DFT results

Within a collision-limit estimate on PBE0-D3(BJ), the gas-phase reaction Ti(nBu)(NMe2)3 → Ti(NMe2)3 + nBu (remark: not checked against measurements) is found to have a log10 of an upper bound on the high-pressure rate constant in s⁻¹ (200 °C) of -6.6, a log10 of an upper bound on the high-pressure rate constant in s⁻¹ (300 °C) of -1.9 and a log10 of an upper bound on the high-pressure rate constant in s⁻¹ (400 °C) of 1.4.

the gas-phase reaction SnHCl3 → SnCl3 + H was studied in a collision-limit estimate on ωB97M-V//PBE0-D3(BJ) (remark: not checked against measurements), where its log10 of an upper bound on the high-pressure rate constant in s⁻¹ (200 °C) equals -15.4, its log10 of an upper bound on the high-pressure rate constant in s⁻¹ (300 °C) equals -9.8 and its log10 of an upper bound on the high-pressure rate constant in s⁻¹ (400 °C) equals -5.9.

Within a collision-limit estimate on ωB97M-V//PBE0-D3(BJ), the gas-phase reaction GaEt3(SMe2) → GaEt3 + Me2S (remark: not checked against measurements; at the collision or kT/h limit) is found to have a log10 of an upper bound on the high-pressure rate constant in s⁻¹ (300 °C) of 13.1.

the gas-phase reaction Ru(OAc)2 → Ru(OAc) + OAc was studied in a collision-limit estimate on ωB97M(2)//PBE0-D3(BJ) (remark: not checked against measurements), where its log10 of an upper bound on the high-pressure rate constant in s⁻¹ (200 °C) equals -31.0, its log10 of an upper bound on the high-pressure rate constant in s⁻¹ (300 °C) equals -22.0 and its log10 of an upper bound on the high-pressure rate constant in s⁻¹ (400 °C) equals -15.7.

Within a collision-limit estimate on ωB97M-V//PBE0-D3(BJ), the gas-phase reaction LaI3 → LaI2 + I (remark: not checked against measurements) is found to have a log10 of an upper bound on the high-pressure rate constant in s⁻¹ (200 °C) of -24.6, a log10 of an upper bound on the high-pressure rate constant in s⁻¹ (300 °C) of -17.3 and a log10 of an upper bound on the high-pressure rate constant in s⁻¹ (400 °C) of -12.3.

Within a collision-limit estimate on r²SCAN-D4//PBE0-D3(BJ), the gas-phase reaction [Sn(OiPr)4]2 → 2 Sn(OiPr)4 (remark: not checked against measurements) is found to have a log10 of an upper bound on the high-pressure rate constant in s⁻¹ (200 °C) of 5.6, a log10 of an upper bound on the high-pressure rate constant in s⁻¹ (300 °C) of 8.2 and a log10 of an upper bound on the high-pressure rate constant in s⁻¹ (400 °C) of 9.9.

the gas-phase reaction MoCl5(OMe2) → MoCl5 + Me2O was studied in a collision-limit estimate on ωB97M-V//PBE0-D3(BJ) (remark: not checked against measurements), where its log10 of an upper bound on the high-pressure rate constant in s⁻¹ (200 °C) equals 10.8, its log10 of an upper bound on the high-pressure rate constant in s⁻¹ (300 °C) equals 12.0 and its log10 of an upper bound on the high-pressure rate constant in s⁻¹ (400 °C) equals 12.8.

the gas-phase reaction In(dmae) → In + dmae (dmae: 2-dimethylaminoethoxo) was studied in a collision-limit estimate on ωB97M-V//PBE0-D3(BJ) (remark: not checked against measurements; spin-orbit coupling is treated only roughly), where its log10 of an upper bound on the high-pressure rate constant in s⁻¹ (200 °C) equals -23.8, its log10 of an upper bound on the high-pressure rate constant in s⁻¹ (300 °C) equals -16.7 and its log10 of an upper bound on the high-pressure rate constant in s⁻¹ (400 °C) equals -11.7.

the gas-phase reaction ScCl3(C2H4) → ScCl3 + C2H4 was studied in a collision-limit estimate on PBE0-D3(BJ) (remark: not checked against measurements), where its log10 of an upper bound on the high-pressure rate constant in s⁻¹ (200 °C) equals 8.0, its log10 of an upper bound on the high-pressure rate constant in s⁻¹ (300 °C) equals 9.5 and its log10 of an upper bound on the high-pressure rate constant in s⁻¹ (400 °C) equals 10.6.

the gas-phase reaction GeH3(NH2) → GeH2(NH2) + H was studied in a collision-limit estimate on PBE0-D3(BJ) (remark: not checked against measurements), where its log10 of an upper bound on the high-pressure rate constant in s⁻¹ (200 °C) equals -19.2, its log10 of an upper bound on the high-pressure rate constant in s⁻¹ (300 °C) equals -12.9 and its log10 of an upper bound on the high-pressure rate constant in s⁻¹ (400 °C) equals -8.5.

Within a collision-limit estimate on ωB97M(2)//PBE0-D3(BJ), the gas-phase reaction PMe2(hmds) → PMe2 + hmds (hmds: bis(trimethylsilyl)amido) (remark: not checked against measurements) is found to have a log10 of an upper bound on the high-pressure rate constant in s⁻¹ (200 °C) of -17.3, a log10 of an upper bound on the high-pressure rate constant in s⁻¹ (300 °C) of -10.7 and a log10 of an upper bound on the high-pressure rate constant in s⁻¹ (400 °C) of -6.0.

Within a collision-limit estimate on r²SCAN-D4//PBE0-D3(BJ), the gas-phase reaction SbH2(NEt2) → SbH2 + NEt2 (remark: not checked against measurements) is found to have a log10 of an upper bound on the high-pressure rate constant in s⁻¹ (200 °C) of -0.4, a log10 of an upper bound on the high-pressure rate constant in s⁻¹ (300 °C) of 2.9 and a log10 of an upper bound on the high-pressure rate constant in s⁻¹ (400 °C) of 5.2.